Computed values

gas-phase reaction GaH2(OH) → GaH + H2O / r²SCAN-D4//PBE0-D3(BJ) (remark: not checked against measurements) / activation enthalpy at 298 K (one step) 226.7 kJ/mol
breaking of the silicon-silicon bond in Si(OH)3-SiH3 (a molecular model of silicon) by the HF2⁻ ion in water, 2 further explicit waters, etchant at 1 mol/L, associative path / ωB97M-V/C-PCM//B3LYP-D4 (remark: this method missed its lab check; the change with temperature is unreliable) / log10 of the Eyring rate per bond in s⁻¹ (80 °C, 1 mol/L of etchant) 5.0
adsorbate-free Ru(0001) surface, ordered monolayer of the carboxylic acid C13H23F3O2 (R-COOH → RCOO* + ½ H2, R = 12,12,12-trifluorododecyl) / rev-vdW-DF2 (remark: not checked against measurements; a small difference, which magnifies errors) / reaction energy per added molecule (on going from 3.17 to 3.97 per nm², negative if favourable) -2.5 eV / reaction energy per added molecule (on going from 3.97 to 4.54 per nm², negative if favourable) -2.7 eV
Si–N scission reaction between F⁻ and a water-solvated silicon nitride cluster (Si(OH)3-NHSiF3), 3 further explicit waters, etchant at 1 mol/L, associative path / LC-ωPBE-D3(BJ)/SMD//B3LYP-D4 (remark: this method missed its lab check; the change with temperature is unreliable; ωB97M-V's Si-N barriers are far below those from measured etch rates) / log10 of the Eyring rate per bond in s⁻¹ (80 °C, 1 mol/L of etchant) -0.9
SiH3SiH2* → SiH3* + SiH2* reaction on silicon-terminated IrSi(011) (axes b < a < c) / harmonic transition-state theory on optB88-vdW//rev-vdW-DF2 (remark: the same calculation in rev-vdW-DF2 missed its lab check on barriers; further bonds break past the saddle) / log10 of the backward rate constant in s⁻¹ (300 °C, per site at unit coverages) 0.5
Ga dangling bond (backed by three As) with added H near the interface of Al2O3 on In0.5Ga0.5As(110), 0.8 Å into the In0.5Ga0.5As from interface 2, the lower (110) face of In0.5Ga0.5As against Al2O3 / HSE06 (remark: one site in one model; a lower structure may be missing; not checked against measurements) / passivation reaction energy (negative if exothermic) exchanging atoms with H2 molecules (Fermi level at mid-gap of In0.5Ga0.5As) 0.20 eV
diamond-cubic Ge (space group Fd-3m), Zn on Ge's site / r2SCAN / distance from the Zn atom to its nearest neighbour, Ge (charge -1) 2.37 Å / displacement of the Zn atom from the lattice site (charge -1) 0.03 Å
GaAs (space group F-43m, No. 216), in biaxial tension in (100), equal strains in the plane, free along its normal / r2SCAN / strain energy (at 0.8% biaxial strain) 1.1 meV/atom / strain energy (at 2% biaxial strain) 6.7 meV/atom / strain energy (at 4% biaxial strain) 25.6 meV/atom / strain energy (at 6% biaxial strain) 55.0 meV/atom / strain energy (at 8% biaxial strain) 93.2 meV/atom / strain energy (at 10% biaxial strain) 138.7 meV/atom